According to DFT-r2SCAN, Cu3AsSe3S (R3m) (at 4 GPa) has a (V − V<sub>0</sub>)/V<sub>0</sub> of -4.928 %.